Simulation summary

model of the native oxide film on cobalt, wurtzite CoO(0001) with bridging OH at a surface density of 5.7 nm⁻², reaction RuCp2 → Ru(C5H5)* + C5H5* (RuCp2 = bis(cyclopentadienyl)ruthenium), supercell area 1.40 nm², p_gas = 10 Pa by transition-state theory on rev-vdW-DF2//r2SCAN+rVV10 (remark: this method missed its lab check on sticking probabilities; a lower path may exist; the product can fall back, so it assumes a further step that takes 1 s; the saddle covers only part of the step; this method nearly closes the oxide's gap; with estimated vibrations) => log10(net TOF / s⁻¹) at 150 °C, without competing reactions -21.7, log10(net TOF / s⁻¹) at 250 °C, without competing reactions -20.1, log10(net TOF / s⁻¹) at 350 °C, without competing reactions -19.0, log10(net TOF / s⁻¹) at 450 °C, without competing reactions -18.1